Simulation summary

## monoclinic Ni2Te3O8 (#15), (100) surface, top layer a half layer of O, then a half layer of Te, a half layer of O and O, from the bulk band edges
r2SCAN+U results
ionization potential: 5.8 eV

## pseudobrookite-type Ga2TiO5, (100) surface, top layer Ga2TiO5, then Ga2TiO5, from the bulk band edges
HSE06 results
ionization potential: 7.7 eV

## Sr3SiO (Pnma), (001) surface, ending in 2 Sr over Sr, from the bulk band edges
r2SCAN+rVV10 results
ionization potential: 1.9 eV

## KInP2O7 (P21/c), (001) surface, ending in half a plane of O over O, from the bulk band edges
r2SCAN results
ionization potential: 7.7 eV

## CaSn2F6 (P-1), (010) surface, ending in F over SnF, from the bulk band edges
HSE06 results
ionization potential: 6.6 eV

## triclinic Co2B2O5 (cobalt pyroborate) (#2), (10-1) surface, top layer O, then Co, from the bulk band edges
r2SCAN+U results
ionization potential: 6.1 eV

## hexagonal Er(OH)3 (erbium trihydroxide) (#176), (10-11) surface, top layer a half layer of H, then O, a half layer of H and O, from the bulk band edges
r2SCAN results
remark: 4f levels left out
ionization potential: 5.3 eV

## triclinic Ba8Al10O5(BO3)12 (#2), (001) surface, top layer 2 Ba, then O6B, from the bulk band edges
r2SCAN results
ionization potential: 4.7 eV

## Ba4Zr3TiO12 (P4/mmm), (101) surface, ending in half a plane of BaO over TiO2, from the bulk band edges
HSE06 results
ionization potential: 6.2 eV

## PKU-5 (Al4B6O15), (11-20) surface, ending in O over B, from the bulk band edges
r2SCAN results
ionization potential: 8.1 eV

## tetragonal AgMg2InS4 (#121), (001) surface, top layer a half layer of Mg, then 2 S, from the bulk band edges
HSE06 results
ionization potential: 6.2 eV

## Mg2ZnS3 (Cc), (33-1) surface, ending in Mg2ZnS3 over Mg2ZnS3, from the bulk band edges
HSE06 results
ionization potential: 7.1 eV

## monoclinic RbGaCr2O8 (#12), (100) surface, top layer O, then O, from the bulk band edges
HSE06 results
ionization potential: 9.4 eV

## tetragonal Ga2SiSe (#122), (110) surface, top layer Ga, then SiSe, from the bulk band edges
HSE06 results
ionization potential: 5.4 eV

## C6H12N2NiO6 (P21), (001) surface, ending in H over OH2 (out of CONH3), C (out of CH), COH, H (out of CH), CNH (out of CONH3) and O, from the bulk band edges
r2SCAN+U+rVV10 results
ionization potential: 5.0 eV

## rhombohedral CaFe2O(BO3)2 (#155), (0001) surface, top layer a half layer of Ca, then O3B, from the bulk band edges
HSE06 results
ionization potential: 5.7 eV

## monoclinic Zn(N3)2 (zinc diazide) (#5), (20-1) surface, top layer a half layer of N, then N, from the bulk band edges
r2SCAN results
ionization potential: 6.7 eV

## orthorhombic KPrF4 (#62), (101) surface, top layer F, then a half layer of F, K, a half layer of F and Pr, from the bulk band edges
r2SCAN results
remark: 4f levels left out
ionization potential: 8.3 eV

## α-hafnium nitride bromide, (001) surface, top layer Br, then Hf, from the bulk band edges
r2SCAN+rVV10 results
ionization potential: 6.4 eV

## tetragonal BaAu2Se2 (#141), (103) surface, top layer a half layer of Au, then Se, from the bulk band edges
r2SCAN+rVV10 results
ionization potential: 4.9 eV

## GaAl7O12 (R-3), (10-11) surface, ending in 4 O over GaAl3, from the bulk band edges
HSE06 results
ionization potential: 8.0 eV

## cubic YOF (F-43m), (110) surface, ending in YOF over YOF, from the bulk band edges
HSE06 results
ionization potential: 6.6 eV

## lutetium nickelate perovskite (#14), (010) surface, top layer 2 O, then Lu, from the bulk band edges
r2SCAN results
ionization potential: 5.7 eV

## tetragonal Sr5TeSe4 (#87), (001) surface, top layer Sr5TeSe4, then Sr5TeSe4, from the bulk band edges
r2SCAN+rVV10 results
ionization potential: 4.8 eV

## PdH2S4O14 (P21/c), (001) surface, ending in O over O and O, from the bulk band edges
HSE06 results
ionization potential: 8.5 eV

## tetragonal CuAlGeS4 (#82), (110) surface, top layer a half layer of GeS2, then CuAlS2, from the bulk band edges
r2SCAN results
ionization potential: 6.1 eV

## orthorhombic YScO3 (yttrium orthoscandate) (#73), (101) surface, top layer ScO2, then O, from the bulk band edges
HSE06 results
ionization potential: 5.9 eV

## orthorhombic Gd3GaO6 (#36), (010) surface, top layer 2 O, then O and 3 Gd, from the bulk band edges
HSE06 results
ionization potential: 6.8 eV

## orthorhombic Na2Pd3O4 (#71), (001) surface, top layer Na, then 2 O, from the bulk band edges
HSE06 results
remark: The ionisation energy lies outside the usual range, so it may be wrong
ionization potential: 2.3 eV

## monoclinic Mg2VN3 (#15), (111) surface, top layer N, then Mg2VN2, from the bulk band edges
r2SCAN results
ionization potential: 3.9 eV

## monoclinic SbAs3Te6 (#11), (10-2) surface, top layer Te, then SbTe, from the bulk band edges
HSE06 results
ionization potential: 4.8 eV

## indium orthovanadate-I, (001) surface, top layer 2 O, then In, from the bulk band edges
HSE06 results
ionization potential: 8.5 eV